DFT results

Within r2SCAN+rVV10, one Cl2 molecule in a-SiO$_2$ (1 OH per 6 Si, Si$_{36}$O$_{75}$H$_6$ supercell) (at one cell's bottleneck, in a ring of 11 Si and 11 O atoms, centred 2.07 Å from the nearest atom of the undisturbed glass, closest contact Cl to O 2.68 Å, at the transition state) (remark: the glass is a bond-switching model; counted from a lower form of the glass; a lower path may be missing) is found to have a guest harm. vib. freq. (highest, glass fixed) of 560 cm^-1, a rigid-host harmonic frequency ω of guest mode 2 (in descending order of frequency) of 220 cm^-1, a rigid-host harmonic frequency ω of guest mode 3 (in descending order of frequency) of 190 cm^-1, a 4th highest harmonic normal-mode frequency of the gas species with the glass network fixed of 160 cm^-1 and a 5th highest harmonic normal-mode frequency of the gas species with the glass network fixed of 150 cm^-1.

Tungsten interstitial at a 71° mixed dislocation with Burgers vector b = 1/2⟨111⟩ in tungsten [Im$\bar{3}$m, no. 229] (1/2⟨111⟩(110) slip system, dislocation line along ⟨111⟩, one defect every 8.2 Å along the dislocation) was studied in PBEsol, where its distance of the lowest-energy site from the dislocation core centre equals 1.8 Å and its ΔV/V (Voronoi) of its most favorable site in the clean core equals 9.0 %.